Computed values

In the lab, In2O3 (Ia-3) shows an ionisation energy of 8.15 eV. When a rh-In2O3(0001) slab (12.3 Å slab) is calculated with GGA-PBE, the ionisation energy is 6.24 eV.

We ran GGA-PBEsol on a Cu3InO2(0001) slab [R-3m] (9.8 Å slab) and found that its specific surface energy is 0.17 J m-2.

When InPbI3 [Cmcm] is calculated with AM05, the V/N is 40.8 Å³ per atom.

When the (010) surface of TiTa2NbO8 [Imm2] (3.4 Å film) is calculated with GGA-PBEsol, the work function φ is 5.12 eV.

When a (10-10) film of BaCl2 (about 14 Å thick, with Br for the outermost Cl) is calculated with GGA-PBEsol, the average nearest-neighbour interatomic distance is 3.068 Å, the distance between the outermost atomic planes is 13.01 Å and the nearest-neighbour separation between a substitutional atom and the host film is 3.118 Å.

When TaV2MoO6 [R3] is calculated with r²SCAN+rVV10, the net magnetic moment μ is 0.30 μB per atom.

When a neutral oxygen vacancy (V_{O}) (next to 2 Ge and 1 Ti) in TiGeO4 [Cmmm] (24-atom simulation cell, with respect to the elemental phases) is calculated with GGA-PBEsol, the formation energy E_f is 4.35 eV.

We ran GGA-PBEsol on LaKSi2O6 [Pmn21] and found that its enthalpy of formation is -2.61 eV/atom.

We ran GGA-PBE on a Sn2CGe(11-20) slab [P3m1] (5.9 Å slab) and found that its specific surface energy is 0.31 J m-2.

We ran GGA-PBEsol on a (100)-oriented slab of WO2 (~10 Å thick, outermost O replaced by Se) and found that its work function φ is 4.07 eV.

We ran GGA-PBE on gallium-site tin (Sn_{Ga}) in ordered ScIn0.5Ga0.5O3 [R3] (site fraction 1/4) (remark: doubtful: it includes the strain energy of another functional's geometry) and found that its ΔE_sub is 2.01 eV.

When a (110)-oriented slab of Ga2IrLi (~8 Å thick) is calculated with RPBE, the work function φ is 3.90 eV.

When Zn substituting for Fe in bcc Fe [Im-3m] (3.12% Zn) is calculated with GGA-PBEsol, the density of electronic states g(E) within roughly 0.4 eV on either side of the Fermi level is 0.950 states/eV per atom, the spin polarisation near the Fermi level is 28.78 %, the net magnetic moment of the simulation cell (spin only) is 64.79 μ_B and the maximum spin magnetic moment on a single atom is 2.148 μ_B.

We ran GGA-PBE on the (100) surface of MnP-type NiSi [Pnma] (10.3 Å film) and found that its specific surface energy is 2.08 J m-2.

We ran r²SCAN on the (001) surface of Ti2GeSi3 [P2/c] (8.6 Å film) and found that its density of electronic states g(E) within roughly 0.2 eV on either side of the Fermi level is 0.610 states/eV per atom.

When the neutral hydrogen interstitial (H_{i}) in marcasite FeS2 (calculated in a cell of 24 atoms) is calculated with GGA-PBE (remark: doubtful: the moment doesn't fit the electron count, so bands are partly filled on this k-mesh), the net magnetic moment of the simulation cell (spin only) is 0.792 μ_B and the maximum spin magnetic moment on a single atom is 0.302 μ_B.